Cd2Hg2SeSTe2 [Pmm2, #25], 1:1 superlattice / PBE (remark: doubtful: it includes the strain energy of another functional's geometry) / formation energy: -0.34 eV per atom
Ni4SbPAs2 [Pmm2, #25], 1:1 superlattice / PBE (remark: doubtful: it includes the strain energy of another functional's geometry) / formation energy: -0.27 eV per atom
HfTiPd2Cd2Zn2 [Pmm2, #25], 1:1 superlattice / rSCAN (remark: doubtful: it includes the strain energy of another functional's geometry) / formation energy: -0.25 eV per atom
Cd3ZnS2Se2 [Pm] / WC / formation energy: -0.61 eV per atom
CaAl2Si2-type BaCd2As2 / PBEsol (remark: doubtful: it includes the strain energy of another functional's geometry) / formation energy: -0.62 eV per atom
CdSiN2 [P3m1, #156] / PBEsol / formation energy: -0.22 eV per atom
AlGaNP [Pm, #6], 3:3 superlattice / MACE-MPA-0 (machine-learned potential) / formation energy: -0.50 eV per atom
Mg3In3Ge2 [Pm, #6] / PBEsol (remark: doubtful: it includes the strain energy of another functional's geometry) / formation energy: -0.06 eV per atom
HfZrCN [P3m1, #156], 2:2 superlattice / PET-MAD-S 1.6 (machine-learned potential) / formation energy: -1.40 eV per atom
LiAuB2C2 [P-3m1, #164] / rVV10 / formation energy: -0.04 eV per atom
Mg3In3SiGe [Pm], 1 + 1 superlattice / PBEsol (remark: doubtful: it includes the strain energy of another functional's geometry) / formation energy: 0.02 eV per atom
ZrSeTe, 2D sheet / PBE+D3(BJ) / formation energy: -0.98 eV per atom